| Crystal | Symmetry | System | Theory | Remark | Result |
|---|---|---|---|---|---|
| Fe1 Pd1 | P4/mmm | brittle cleavage parallel to the (001) crystallographic plane, L1_0 ordered structure | DFT-PBEsol | this method missed its lab check; leaves out plastic flow and lattice trapping | minimum Griffith mode-I fracture toughness over crack-front directions 1.09 MPa m^0.5; mode I critical stress intensity factor from the Griffith criterion, maximized over crack-front directions 1.12 MPa m^0.5 |
| C-doped InAlP<sub>2</sub> (P-4m2, 3.12% of In sites substituted, 3.4×10²⁰ cm⁻³) | - | ordered alloy, periodic neutral dopants, undoped r2SCAN lattice, site symmetry m, no SOC | LAK on r2SCAN geometries | not checked against measurements | computed band gap E<sub>g</sub> of the undoped host 2.325 eV |
| substrate-free Hf<sub>0.5</sub>Zr<sub>0.5</sub>O<sub>2</sub> film with a thickness of 8 cation layers, cut parallel to the (011) plane of the polar Pca21 crystal | - | [001] polar axis, layer-by-layer Hf/Zr ordering, biaxial strain ε = +1.5%, adsorbate-free | PBEsol on r2SCAN+rVV10 geometries | not checked against measurements | relative energy of the identically strained bulk counterpart (unstrained monoclinic P21/c bulk taken as zero) 74.2 meV per cation |
| the intermediate in the aqueous oxidation of the Si-Si bond of SiF-Si at a corner of a ten-atom cage cut from silicon and capped with H, as on a (111) face (a cluster model of silicon) by H2O2 with NH3 | - | 3 further explicit waters, etchant at 1 mol/L, its parts already together, multistep oxidation; at this point: adduct | ωB97M-V/SMD//B3LYP-D4 | - | bond order (Wiberg) of the Si–Si linkage to the departing fragment 0.76; central Si atomic charge (IAO) 0.81 e; leaving-silicon IAO charge 0.05 e; WBI of the newly formed Si–O bond 0.44 |
| β-Si<sub>3</sub>N<sub>4</sub>(0001) with 6.0 NH<sub>2</sub>/nm² and 6.0 NH/nm² | - | band of the antisymmetric deformation of CH3 bonded to C (mixed with the scissor of CH2 bonded to two C; 3 modes per cell) at the reacting site after the step N-H* + Si(nPr)(OMe)3 → N-Si(nPr)(OMe)2* + MeOH, simulation cell of 1.5 nm² | DFT-PBEsol | not checked against measurements; the product may have lower forms; rough, from few k-points | I<sub>IR</sub> per cell (in-plane, x + y) 12 km/mol |
| O_i near the a-Al<sub>2</sub>O<sub>3</sub>/a-InGa<sub>3</sub>Zn<sub>2</sub>O<sub>8</sub> interface | - | 0.8 Å deep in a-InGa<sub>3</sub>Zn<sub>2</sub>O<sub>8</sub> from interface 1, 1 O + 1 Zn bonded in charge state +1, 1 Al + 1 Ga + 1 Zn bonded in charge state -2 | TASK | one site in one model; includes a wider rearrangement of the stack; the defect moves or rebonds away from this site; its depth differs with its charge; the same calculation in HSE06 missed its lab check | disproportionation energy U_eff for 2 D^q → D^(q+1) + D^(q−1), q = 0 0.80 eV |
| interstitially incorporated Sb in amorphous TiSi | - | geometry-optimized from the largest cavities, site average | DFT-r2SCAN | a learned potential made the glass | Bader partial charge of antimony at rest, not at the saddle point -0.90 e; Bader volume of Sb at its equilibrium site 24.9 Å^3; magnetic moment on Sb at its relaxed site 0 μ_B; first-neighbour distance of the Sb atom at its local energy minimum 2.64 Å |
| a Si dangling bond (backed by three Si) near the interface of Al2O3 on Si(001) | - | 0.5 Å into the Si from interface 2, the lower (001) face of Si against Al2O3, total charge 0, reaction: Si-H → H in one of that atom's back bonds | RPBE + transition-state theory with a kT/h prefactor | one path at one site in one model; the same calculation in HSE06 missed its lab check | base-10 logarithm of the zero-point-corrected forward rate in s⁻¹ at 125 °C -6.0; base-10 logarithm of the zero-point-corrected forward rate in s⁻¹ at 400 °C 2.0; log10 k_−1 (k_−1 in s⁻¹, reverse step, ZPE-corrected) at 125 °C 10.1; log10 k_−1 (k_−1 in s⁻¹, reverse step, ZPE-corrected) at 400 °C 11.5 |
| reaction of Mo(C<sub>6</sub>H<sub>6</sub>)<sub>2</sub> gas with 24 H<sub>2</sub>O gas to form solid molybdenum, 12 CO<sub>2</sub>(g) and 30 H<sub>2</sub>(g) | - | - | RPBE//rev-vdW-DF2 | this method missed its lab check, putting depositions too far uphill | reaction energy (electronic) 8.40 eV; Gibbs free energy change at 200 °C for gaseous reactants and products each at 1 bar -5.43 eV; Gibbs free energy change at 300 °C for gaseous reactants and products each at 1 bar -7.23 eV; Gibbs free energy change at 400 °C for gaseous reactants and products each at 1 bar -9.12 eV |
| amorphous indium zinc oxide with an atomic In:Zn ratio of 1:2 | - | O atom (bonded to 2 In and 2 Zn; 3.23 Å from the defect) at interstitial H (charge -1; as H on metal; nearest metals Zn at 1.6 Å, In at 2.2 Å, Zn at 2.4 Å, In at 3.1 Å and Zn at 3.1 Å) | DFT-r2SCAN | such values missed their lab check; a learned potential made the glass; usually not the lowest form at this charge | C_Q(¹⁷O) 2.63 MHz; electric-field-gradient (EFG) asymmetry η 0.56 |
| Al1 N1 | - | Y<sub>Al</sub>-V<sub>N</sub>, charge +2, spin 1/2, about Cs symmetry, nucleus: Al with 3 N at 1.82 to 1.85 Å, with the most spin, mean of 2 alike | r2SCAN on HSE06 geometries | the isotropic part lacks core polarization | isotropic ²⁷Al HFCC 79.9 MHz; ²⁷Al dipolar hyperfine coupling b (A<sub>∥</sub> = a<sub>iso</sub> + 2b) 14.6 MHz |
| SiH<sub>3</sub>CH<sub>3</sub>* splitting into CH<sub>3</sub>* and SiH<sub>3</sub>* on the (111) facet of C54-TiSi<sub>2</sub>, Si-terminated, with 5.9 I per nm² preadsorbed | - | A = 1.36 nm² | RPBE//rev-vdW-DF2 | the surface itself rearranges; the layer has a lower arrangement that the search missed; DFT didn't follow the whole path | E<sub>TS</sub> − E(separately adsorbed products) 1.56 eV |
| amorphous In-Ga oxide (In:Ga = 2:1) | - | O atom (bonded to 1 In and 2 Ga; 2.70 Å from the defect) at interstitial H (charge -1; as H on metal; nearest metals Ga at 1.6 Å, In at 2.1 Å, Ga at 3.0 Å, Ga at 3.1 Å and Ga at 3.4 Å) | DFT-r2SCAN | not checked against measurements; a learned potential made the glass; usually not the lowest form at this charge; without the cell's charged background, about 0.2 eV higher per unit of positive charge; with the core hole its sign may differ | initial-state O 1s core-level binding energy shift relative to the O average in the defect-free film -0.17 eV; initial-state contribution to the O 1s binding energy shift, referenced to the same atom with no defect present -0.14 eV |
| (001)-oriented Si<sub>0.5</sub>Ge<sub>0.5</sub> (2×1 surface, H-capped apart from the active site) | - | band of the symmetric Ge-H stretch of GeH3 bonded to Si (2 modes per cell) at the reacting site after the step Ge2H6(g) → GeH3* + GeH3* (at the two atoms of one dimer (bare Si and bare Si)), simulation cell of 2.5 nm² | DFT-PBEsol | not checked against measurements; the product may have lower forms | out-of-plane IR intensity per cell 45 km/mol |
| 4H-SiC | - | antisite Si on the C sublattice neighboring a vanadium-for-Si substitution, 4H polytype, charge +3, Cs symmetry, local vibrational mode: the highest of 4, mainly a stretch of C-Si | DFT-r2SCAN | may lie within the host's longitudinal optical band | ²⁸Si→³⁰Si isotope shift of the harmonic frequency for the defect's Si atom -7.5 1/cm; isotopic shift Δω in the harmonic approximation (¹³C relative to ¹²C at a site 1.76 Å from the Si of the defect) -21.8 1/cm |
| the aqueous cleavage of the Si-Si bond of SiH2-Si on an edge of a ten-atom cage cut from silicon and capped with H, as on a (100) face (a cluster model of silicon) by F⁻ with NH4⁺ | - | 3 further explicit waters, etchant at 1 mol/L, its parts already together, associative path | ωB97M-V/SMD//B3LYP-D4 | this method missed its lab check | electronic energy change from the isolated reactants to the product complex -80.3 kJ/mol |
| the reaction MoOCl4* → MoOCl3* + Cl* on Si-terminated tetragonal MoSi2(112) precovered with 3.2 N(CH3)2 per nm² | - | 1.24 nm² cell | rev-vdW-DF2 | this method missed its lab check on clean surfaces' barriers; the barrier may be too high, as the path starts above the reactants' lowest state; the surface itself rearranges | activation energy (E<sub>a</sub>) relative to the adsorbed reactant state 0.26 eV; energy of the activated complex relative to the reactant in the gas phase -2.32 eV; ΔE<sub>TS</sub> relative to the clean surface (gas-phase reference for both) 0.40 eV |
| O at an interstitial site in amorphous In-Zn oxide (In:Zn = 1:1 at. ratio) | - | at a site where it rests at charge 0 as a peroxide ion, with O bonded to Zn at 1.99 Å, In at 2.13 Å, Zn at 2.46 Å, and O bonded to Zn at 1.94 Å, In at 2.42 Å, Fermi level at the conduction band minimum, against ½O2 | DD-PBE0 | a learned potential made the glass; not checked against measurements, and a related check on crystals missed; a single hole may be bound too weakly; one site in one model; a lower form of another sort isn't counted | E^f (q = -1) 0.19 eV |
| fourth transition state in the aqueous cleavage of the Si-N bond of Si(NH2)2(OH)-NHSiH3 (a cluster model of silicon nitride) by water | - | 2 further explicit waters, in pure water, associative path; at this point: Si-N breaks | B3LYP-D4/C-PCM | - | Si–N(leaving group) distance 2.424 Å; imag. freq. (abs. value) 168 1/cm |
| amorphous In-Ga-Zn-O (In:Ga:Zn = 10:1:1) | - | O atom (bonded to 2 In and 1 Zn; 3.41 Å from the defect) at interstitial H (charge +1; as a hydroxyl; nearest metals In at 2.6 Å, Ga at 2.7 Å, In at 2.7 Å, In at 3.3 Å and In at 3.4 Å) | HSE06 on r2SCAN geometries | such values missed their lab check; a learned potential made the glass; includes a lasting rearrangement of the glass | C_Q(¹⁷O) 5.20 MHz |
| bare Ni(111) substrate | - | ordered monolayer of C6H6O (R-OH → RO* + ½ H2, R = phenyl), 3.21 molecules/nm², 1 per cell | r2SCAN+rVV10 on rev-vdW-DF2 geometries | not checked against measurements | reaction energy per molecule relative to the uncoated surface and gas-phase molecules (negative = favorable) -1.18 eV; work function of the bare surface 5.01 eV |
| the reaction HCN* → CH* + N* on Pt(111) | - | - | optB88-vdW//rev-vdW-DF2 | the same calculation in rev-vdW-DF2 missed its lab check | activation energy (E<sub>a</sub>) relative to the adsorbed reactant state 1.59 eV; energy of the activated complex relative to the reactant in the gas phase 0.53 eV |
| threefold-coordinated Ga with a dangling bond, bonded to two As and one O, near the interface of Al<sub>2</sub>O<sub>3</sub> on the cation-terminated In<sub>0.5</sub>Ga<sub>0.5</sub>As(001) surface | - | 0.5 Å into the In0.5Ga0.5As from interface 1, the upper cation-terminated (001) face of In0.5Ga0.5As against Al2O3, total charge 0, reaction: Ga• + HF → Ga-F + H | LC-ωPBE | one path at one site in one model; an end point may not be fully relaxed; not checked against measurements | reaction energy ΔE<sub>r</sub> with non-interacting reactants and non-interacting products 0.39 eV |
| (-111)-oriented monoclinic HfO<sub>2</sub> after surface hydroxylation (2.3 × 10¹⁴ terminal and 2.3 × 10¹⁴ bridging OH groups/cm²) | - | surface O atom (bonded to H and Hf, and to Hf of the adsorbate; donating an H bond to O; 0.1 Å above the adsorbate-free surface's top heavy atom) beside intact adsorbed HfCp2Cl2, θ = 0.76 nm⁻² | r2SCAN on r2SCAN+rVV10 geometries | - | atoms-in-molecules (AIM) charge on O in the ground state -1.36 e; Bader atomic charge q(O) in the core-hole final state, hole charge counted -0.86 e |
| the first transition state in the aqueous cleavage of the Si-Ge bond of SiH(OH)2-GeH3 (a cluster model of SiGe) by water (helped by NH3) | - | 3 further explicit waters, etchant at 1 mol/L, associative path; at this point: Si-O forms and H transfer | ωB97M-V/SMD//B3LYP-D4 | - | Wiberg index of the scissile Si–Ge bond to the leaving group 0.90; central Si atomic charge (IAO) 1.25 e; leaving-germanium IAO charge 0.13 e; Wiberg bond index of the forming Si–O bond 0.33 |
| bare Pd(111) | - | surface Pd atom (bonded to H and 9 Pd, and to As of the adsorbate; 0.1 Å above the adsorbate-free surface's top heavy atom) beside reacted AsH3 (split into As (on Pd) and 3 × H (on Pd)), coverage 0.95 per nm² | r2SCAN on r2SCAN+rVV10 geometries | other products may be lower | atoms-in-molecules (AIM) charge on Pd in the ground state -0.04 e; Bader atomic charge q(Pd) in the core-hole final state, hole charge counted 0.15 e |
| (2×1)-reconstructed Si(100) surface with each dimer atom capped by a single H | - | band of the wag of CH2 bonded to C and Si (mixed with the rock of CH3 bonded to C; one mode per cell) at the reacting site after the step Si-H* + Si(nPr)Cl3 → Si-Si(nPr)Cl2* + HCl, simulation cell of 1.2 nm² | DFT-PBEsol | not checked against measurements; the product may have lower forms | out-of-plane IR intensity per cell 0.6 km/mol |
| α-Al<sub>2</sub>O<sub>3</sub> | - | Ge<sub>Al</sub>-V<sub>O</sub>, total magnetic moment 0 μB for q = +1 and 1 μB for q = 0 | r2SCAN + one-dimensional multiphonon theory with HSE06 coupling | other routes probably dominate; depends on where the coupling is taken; such values missed their lab check badly, and real capture can be far faster | σ<sub>n</sub> (direct multiphonon, 300 K, q = +1) 1.7e-15 cm² |
| O vacancy in the near-interface region of amorphous Al<sub>2</sub>O<sub>3</sub> on a single WSe<sub>2</sub> layer | - | depth 3.8 Å in a-Al<sub>2</sub>O<sub>3</sub> from interface 2, 3-fold Al-coordinated site, E<sub>F</sub> = E<sub>V</sub>(1L-WSe<sub>2</sub>), O<sub>2</sub> molecule as reference | HISS | one site in one model; a nearby site is lower; a lower state of another sort isn't counted; not checked against measurements | defect formation energy E<sub>f</sub> for q = 0 6.31 eV |
| acetylacetone (enol) adsorbed on bare tetragonal SrTiO3(001), TiO2-ended | - | coverage 0.83 per nm², reacted: split into C5H7O2 (on Ti) and H (on O), 1 O-H bond opened | r2SCAN+rVV10 | the real surface's reconstruction is left out; other products may be lower | reactive adsorption energy from the gas (negative if exothermic) -2.46 eV |
| amorphous indium zinc oxide with an atomic In:Zn ratio of 1:5 | - | Zn atom (bonded to 4 O; 3.59 Å from the defect) at interstitial H (charge +1; as a hydroxyl; nearest metals Zn at 2.2 Å, Zn at 2.4 Å, Zn at 2.5 Å, Zn at 2.6 Å and Zn at 3.0 Å) | DFT-r2SCAN | such values missed their lab check; a learned potential made the glass; includes a lasting rearrangement of the glass | C_Q(⁶⁷Zn) -22.4 MHz; electric-field-gradient (EFG) asymmetry η 0.27 |
| Te1 Zn1 | - | C<sub>Zn</sub> center, electrically neutral | DFT-PBEsol | from a small supercell, whose images affect the defect strongly | C–Te distance to the 4 nearest Te neighbors 2.43 Å; harmonic carbon–tellurium stretch constant for the 4 closest tellurium atoms 2.4 eV/Å² |